Task: estimate the PBEsol result for In$_{3}$P$_{2}$Sb in I$\bar{4}$m2, #119.
Answer: elastic constant C$_{44}$ 33.94 GPa, Voigt-Reuss-Hill Poisson ratio ν$_{VRH}$ 0.298, hardness (Vickers, empirical estimate) 3.994 GPa, longitudinal sound velocity v$_{l}$ (polycrystalline) 4.213 km/s, isotropic aggregate V$_{S}$ 2.261 km/s and θ$_{D}$ from elastic constants 246.8 K

Q: What does PET-MAD-S 1.6 (machine-learned potential) give for Hg$_{4}$S$_{2}$SeTe in P$\bar{4}$m2, #115?
A: The elastic constant C$_{44}$ is 20.42 GPa, the Voigt-Reuss-Hill Poisson ratio ν$_{VRH}$ is 0.368, the longitudinal sound velocity v$_{l}$ (polycrystalline) is 2.950 km/s, the isotropic aggregate V$_{S}$ is 1.347 km/s and the θ$_{D}$ from elastic constants is 146.7 K.